{"compound": "a-InGaZnO (In:Ga:Zn = 1:2:1)", "system": "Zn atom (neighbours O at 1.94, 1.96 and 2.01 Å; H at 1.78 Å; nearest metal In at 2.86 Å; 1.78 Å from the defect) at an O vacancy with one H 3.4 Å away (charge 0; as H on metal; the missing O was bonded to 1 In, 2 Ga and 1 Zn; the metals nearest to the vacant site are In at 1.8 Å, Zn at 2.0 Å, Ga at 2.5 Å, Ga at 3.2 Å and Ga at 3.3 Å)", "method": "LAK on r2SCAN geometries", "remark": "not checked against measurements; a learned potential made the glass; the isotropic part lacks core polarization; this form is never the stable one in HSE06", "isotropic ⁶⁷Zn hyperfine coupling [MHz]": 14.5, "principal ⁶⁷Zn hyperfine value (smallest in size) [MHz]": 6.3, "principal ⁶⁷Zn hyperfine value (middle in size) [MHz]": 7.8, "principal ⁶⁷Zn hyperfine value (largest in size) [MHz]": 29.6}
{"compound": "clean (111) surface of Au", "system": "reaction H2O → OH* + H* (dissociative adsorption), 1.16 nm² cell", "method": "r2SCAN+rVV10", "remark": "this method missed its lab check on barriers", "activation barrier (from the adsorbed state) [eV]": 1.77, "transition-state energy (relative to the separated reactants) [eV]": 1.44, "reverse barrier [eV]": 0.19, "overall barrier (largest rise from any state to a later one) [eV]": 1.77}
{"compound": "amorphous oxide of Ga and Zn in the atomic ratio 1:1", "system": "Zn atom (bonded to 5 O; 3.73 Å from the defect) at an O vacancy holding two H (charge 0; as two H on metals; the missing O was bonded to 2 Ga and 1 Zn; nearest metals Ga at 1.8 Å, Zn at 2.0 Å, Zn at 3.0 Å, Zn at 3.1 Å and Ga at 3.2 Å)", "method": "LAK on r2SCAN geometries", "remark": "such values missed their lab check; a learned potential made the glass; includes a lasting rearrangement of the glass; the sign means little, as η is near 1", "quadrupole coupling C_Q of ⁶⁷Zn [MHz]": 16.6}
{"compound": "reaction Pt(CH3)3(Cp)* → Pt(cyclo[CCHCHCHCH])(CH3)3* + H* on Pt(111)", "method": "rev-vdW-DF2", "remark": "this method puts whole depositions too far uphill; an adsorbate's ring lies on the surface, and has nearly left its metal; a pose with a barely broken bond is lower", "reaction energy (each species adsorbed separately) [eV]": -1.62}
{"compound": "H2O2* → 2 OH* on Cp-precovered Ir(111) (1.9 Cp/nm²)", "system": "1.61 nm² cell", "method": "rev-vdW-DF2", "remark": "the layer has a lower arrangement that the search missed", "O-O distance in the transition state (breaking bond) [Å]": 1.62, "magnitude of the transition state's imaginary frequency (rigid slab) [cm-1]": 318, "net Bader charge on the adsorbate in the transition state [e]": -0.17, "zero-point correction to the forward barrier [eV]": -0.04}
{"compound": "F* on Al-terminated Al3Ta(110) pre-covered with 8.6 F nm⁻²", "system": "1.4 nm² cell", "method": "rev-vdW-DF2", "remark": "the surface itself rearranges", "net Bader charge on the adsorbate [e]": -0.87, "work function change on adsorption [eV]": 0.29, "highest harmonic wavenumber of the adsorbate [cm-1]": 599}
{"compound": "clean (110) surface of molybdenum", "system": "band of the symmetric Mo-Cl stretch of Cl bonded to three Mo (mixed with the symmetric W-Cl stretch of Cl bonded to Mo and W; one mode per cell) at the reacting site before the step WCl4* → WCl3* + Cl* (earlier: WCl5 dissociates at its bond to Cl), 1.1 nm² cell", "method": "PBEsol", "remark": "such values missed their lab check in r2SCAN+rVV10", "harmonic wavenumber [cm-1]": 303}
{"compound": "bare anatase TiO2(101)", "system": "surface Ti atom (bonded to 5 O, and to I of the adsorbate; 0.6 Å below the adsorbate-free surface's top heavy atom) beside reacted SiH2I2 (split into H2ISi (on O and Ti) and I (on Ti)), coverage 0.86 per nm²", "method": "r2SCAN on r2SCAN+rVV10 geometries", "remark": "other products may be lower", "Bader charge of Ti (ground state) [e]": 2.23, "Bader charge of Ti (with the core hole, counting its charge) [e]": 1.97}
{"compound": "hydroxylated monoclinic HfO2(-111) surface (2.3 terminal OH/nm², 2.3 bridging OH/nm²)", "system": "C atom (in C3H8HfN; bonded to 3 H and N) of the adsorbed product of the step O-H* + (O)2Hf(NEtMe)2* → (O)3Hf(NEtMe)* + HNEtMe (earlier: Hf(NEtMe)4 binds at O-H and loses NEtMe as HNEtMe, then the grafted group loses NEtMe as HNEtMe to another O-H), coverage 0.76 per nm²", "method": "PBEsol ΔSCF on r2SCAN+rVV10 geometries", "remark": "not checked against measurements; the product may have lower forms", "core-level C 1s binding-energy shift (relative to C bonded to 3 H and N in gaseous Hf(NEtMe)4, a mean over 4 such atoms) [eV]": -0.05}
{"compound": "H2O, assisted by H3PO4, cleaving the Si-Si bond of SiHF-Si in water on an edge of a ten-atom silicon cluster capped with H modelling a (100) surface", "system": "3 further explicit waters, etchant at 1 mol/L, associative path", "method": "PBE0-D3(BJ)/SMD//B3LYP-D4", "remark": "this method missed its lab check", "Gibbs energy barrier at 25 °C (largest rise from the reactants or any minimum reached first) [kJ/mol]": 85.3, "log10 of the Eyring rate per bond in s⁻¹ (25 °C, 1 mol/L of etchant)": -2.1}
{"compound": "Ta3B4", "space_group": "Immm", "system": "averaged over orientations, single crystal with fully diffuse surfaces", "method": "RPBE + a Boltzmann size-effect model", "remark": "not checked against measurements; its bulk resistivity comes from a calculation that missed its lab check", "thin-film resistivity at 295 K (5 nm thick) [μΩ cm]": 20.6, "thin-film resistivity at 295 K (10 nm thick) [μΩ cm]": 15.7, "thin-film resistivity at 295 K (20 nm thick) [μΩ cm]": 13.0, "thin-film resistivity at 295 K (50 nm thick) [μΩ cm]": 11.4}
{"compound": "gaseous PH2(NCO)", "system": "name: (isocyanato)phosphine", "method": "binary-encounter-Bethe (BEB) theory on G0W0 levels//ωB97X-D3(BJ)", "remark": "not checked against measurements", "total electron-impact ionization cross section at 12 eV [Å²]": 0.307, "total electron-impact ionization cross section at 15 eV [Å²]": 1.07, "total electron-impact ionization cross section at 20 eV [Å²]": 2.86, "total electron-impact ionization cross section at 30 eV [Å²]": 5.65, "total electron-impact ionization cross section at 50 eV [Å²]": 8.09, "total electron-impact ionization cross section at 70 eV [Å²]": 8.70}
{"compound": "amorphous oxide of Ga and Zn in the atomic ratio 1:5", "system": "O atom (neighbours Zn at 1.89 Å (which has 4 O), Ga at 1.90 Å (5 O), Zn at 1.94 Å (4 O); 3.5 Å from the defect) at an O vacancy (charge 0; the missing O was bonded to 1 Ga and 3 Zn; nearest metals Zn at 1.6 Å, Ga at 1.6 Å, Zn at 2.4 Å, Zn at 2.4 Å and Ga at 3.2 Å)", "method": "HSE06 ΔSCF on r2SCAN geometries", "remark": "not checked against measurements; a learned potential made the glass", "core-level O 1s binding-energy shift (relative to its element's mean in the defect-free film) [eV]": -0.46}
{"compound": "B4 zinc(II) oxide", "system": "Zn-site Mo, net spin 1 μB at charge +3 and 2 μB at charge +2", "method": "r2SCAN + one-dimensional multiphonon theory with HSE06 coupling", "remark": "from an extrapolated curve; other routes probably dominate; such values missed their lab check badly, and real capture can be far faster", "direct multiphonon capture cross-section at 300 K (electron capture at charge +3) [cm²]": 4.1e-15}
{"compound": "hydroxylated α-cristobalite SiO2(101) (single silanols, 4.9 OH/nm²)", "system": "band of the O-H stretch of weakly hydrogen-bonded OH bonded to Si and Zn (one mode per cell) at the reacting site before the step Zn-O-H* + Hf(NMe2)4 → Zn-O-Hf(NMe2)3* + HNMe2 (earlier: ZnMe2 binds at O-H and loses Me as CH4, then H2O replaces the grafted group's Me with OH, releasing CH4), 1.6 nm² cell", "method": "r2SCAN+rVV10", "mean length of the stretching bonds [Å]": 0.970, "Cartesian force constant between the bond's two atoms (along the bond) [eV/Å²]": 46.6, "hydrogen-bond length from H to O [Å]": 2.44}
{"compound": "Cl transfer to the surface (SiH3Cl* → SiH3* + Cl*) on the Si-terminated (112) slab of tetragonal MoSi2 with a preadsorbed I layer of 5.6 atoms nm⁻²", "system": "1.24 nm² cell", "method": "harmonic transition-state theory on r2SCAN+rVV10//rev-vdW-DF2", "remark": "the same calculation in rev-vdW-DF2 missed its lab check on clean surfaces' barriers; the barrier may be too high, as the path starts above the reactants' lowest state; the surface itself rearranges; the layer rearranges into a higher form than its reference, and a lower one may exist; the search may have missed a lower arrangement of the layer", "log10 of the reaction probability per collision from the gas (300 °C, if the layer doesn't block it)": -15.7}
{"compound": "AlN(10-10) surface with each top-layer Al capped by one NH2 and each top-layer N by one H", "system": "band of the Al-N stretch of NH bonded to Al and Hf (one mode per cell) at the reacting site after the step N-H* + Hf(NMe2)4 → N-Hf(NMe2)3* + HNMe2, 0.9 nm² cell", "method": "r2SCAN+rVV10", "remark": "noisy force constants; the product may have lower forms", "Cartesian force constant between the bond's two atoms (along the bond) [eV/Å²]": 15.7, "share of the named motion in the band [%]": 55}
{"compound": "bare Ta(110)", "system": "surface Ta atom (bonded to 10 Ta, and to C and O of the adsorbate; 0.1 Å above the adsorbate-free surface's top heavy atom) beside intact adsorbed HCOOH, coverage 0.81 per nm²", "method": "r2SCAN on r2SCAN+rVV10 geometries", "Bader charge of Ta (ground state) [e]": 0.29, "Bader charge of Ta (with the core hole, counting its charge) [e]": -0.42}
{"compound": "(001) slab in vacuum with 6 cation layers cleaved from bulk θ-Al2O3 (space group C2/m)", "system": "indexed on a 11.8 × 2.9 × 5.6 Å cell, bare", "method": "r2SCAN on r2SCAN+rVV10 geometries", "remark": "not checked against measurements", "surface energy (mean of both faces) [J/m²]": 2.08, "energy relative to the bulk α (corundum, R-3c) phase [meV per cation]": 424.2}
{"compound": "TaN (tantalum mononitride)", "space_group": "#187", "system": "Ta-site Sb, rich limits set by the pure elements or spontaneous vacancies, ignoring other compounds", "method": "r²SCAN", "remark": "not checked against measurements", "solution energy (Ta-rich, Sb from bulk Sb) [eV]": 6.11, "solution energy (N-rich, Sb from bulk Sb) [eV]": 3.46}
{"compound": "O vacancy near the interface of a ZrO2 and SiO2 bilayer on Si(001), ZrO2 outermost", "system": "2.8 Å into the amorphous ZrO2 from interface 3, the second interface of SiO2 with ZrO2, at a site bonded to 4 Zr", "method": "TASK", "remark": "one site in one model; a metastable level in HSE06; the same calculation in HSE06 missed its lab check", "transition level above valence band of Si (+1/0) [eV]": 0.26}
{"compound": "ZrO2 + 12.5 at.% Sc (cation basis), orthorhombic Pbca, antipolar, with 3.12% of O sites empty to balance the dopant charge", "system": "clamped to the polar phase's (001) plane at -2% biaxial strain, in its own lowest orientation, one quasi-random Zr28Sc4O62 cell", "method": "r2SCAN+rVV10", "volume per cation site [Å³]": 33.37, "mean in-plane stress (positive if tensile) [GPa]": -2.2}
{"compound": "the gas-phase oxidative addition Ir(acac)(cod) + CH4 → IrH(acac)(CH3)(cod)", "system": "acac: acetylacetonate, cod: 1,5-cyclooctadiene", "method": "ωB97X-D3(BJ)", "remark": "a species has a lower, rearranged form", "Hirshfeld charge on the Ir in the product [e]": 0.28}
{"compound": "PdSi (palladium monosilicide)", "space_group": "#62", "system": "suspended (010)-oriented film, 0.69 nm in thickness,, 4 atomic layers, 300 K, current along [001]", "method": "PBEsol on rescaled r2SCAN geometries", "remark": "not checked against measurements", "ballistic conductance per width [G₀/nm]": 3.40, "ballistic conductance per cross-sectional area [×10¹⁵ S/m²]": 0.384, "ratio to the bulk's ballistic conductance per area": 0.828, "ratio to the bulk's conductivity (at the same constant relaxation time)": 0.572}
{"compound": "β-Ga2O3", "space_group": "C2/m", "system": "Mg on Ga's site next to N on O's site, charge +3, spin 1/2, on the O site with 3 Ga at a mean 1.91 Å and the Ga site with 6 O at a mean 2.00 Å, about C1 symmetry, nucleus: Ga with 6 O at 1.89 to 2.25 Å, 3.01 Å from the atom with the most spin", "method": "r2SCAN on HSE06 geometries", "remark": "the isotropic part lacks core polarization; in a test radical the isotropic part was over 25% off the all-electron value", "isotropic ⁶⁹Ga hyperfine coupling a [MHz]": 9.06, "axial ⁶⁹Ga hyperfine coupling b (A∥ = a + 2b) [MHz]": 1.00}
{"compound": "cubic boron nitride", "system": "complex of a vacant N site and H at an interstitial site, charge 0, C3v symmetry, atom: the defect's H, with 1 B as neighbours", "method": "r²SCAN", "on-site force constant (stiffest axis, with all other atoms held) [eV/Å²]": 36.3, "on-site force constant (middle axis, with all other atoms held) [eV/Å²]": 4.48, "on-site force constant (softest axis, with all other atoms held) [eV/Å²]": 4.35, "harmonic zero-point energy with H less that with D [meV]": 93}
{"compound": "acid hydrolysis of the Si–C bond in SiF3-CH2Si(OH)3 (a cluster model of SiC or SiCO) by H3O⁺ in aqueous solution", "system": "3 further explicit waters, etchant at 1 mol/L, associative path", "method": "B3LYP-D4/C-PCM", "remark": "this method missed its lab check; probably too high, as the hydronium must stay beside the bond", "Gibbs energy rise at 25 °C (between the two points that set ωB97M-V's barrier) [kJ/mol]": 188.1}
{"compound": "3C-silicon carbide", "space_group": "#216", "system": "C-site In, charge +1, 2 unpaired electrons, no free-carrier scattering", "method": "r2SCAN + T-matrix and Boltzmann transport", "remark": "this method missed its lab check on dopants that give free carriers; the defect's scattering is probably a little low; leaves out scattering by the defect's spin or reorientation; may not be converged in the phonon mesh; rough, as its electronic state depends on the k-points", "threshold defect concentration (lowering the lattice thermal conductivity at 300 K by 10%) [cm⁻³]": 1.3e+18, "threshold defect concentration (lowering the lattice thermal conductivity at 300 K by 50%) [cm⁻³]": 2.4e+19}
{"compound": "interstitial O near the interface of monoclinic ZrO2(001) on amorphous SiO2", "system": "3.6 Å into the monoclinic ZrO2 from interface 1, bonded to 1 O + 3 Zr at charge +2, bonded to 3 Zr at charge -2", "method": "TASK", "remark": "one site in one model; the defect moves or rebonds away from this site; its depth differs with its charge; the same calculation in HSE06 missed its lab check", "effective correlation energy U (charge +1) [eV]": -0.56, "effective correlation energy U (charge 0) [eV]": 1.56}
{"compound": "ZnTe", "space_group": "F-43m", "system": "vacancy of Te, net spin 0 μB at charge +2 and 1 μB at charge +1", "method": "r2SCAN + one-dimensional multiphonon theory with HSE06 coupling", "remark": "one charge is never the lowest (negative U); one vibration describes it poorly; such values missed their lab check badly, and real capture can be far faster", "direct multiphonon capture cross-section at 300 K (hole capture at charge +1) [cm²]": 5.6e-17}
{"compound": "H-adsorbed NbN(100) (θ = 10.3 H/nm², initially adsorbate-free surface)", "system": "0.78 nm² cell", "method": "r2SCAN+rVV10", "remark": "a rebuilt layer, which a real surface needn't reach; from a provisional projection", "mean ICOHP of the intact back bonds to N before the modification (surface Nb bonded to 1 H of the added atoms) [eV]": -3.64, "mean ICOHP of the intact back bonds to N after the modification (surface Nb bonded to 1 H of the added atoms) [eV]": -3.51}
{"compound": "gaseous SF2Br", "system": "name: bromodifluorosulfur", "method": "binary-encounter-Bethe (BEB) theory on Hartree-Fock orbitals with an ωB97M-V threshold", "remark": "this method missed its lab check", "peak total electron-impact ionization cross section [Å²]": 8.05}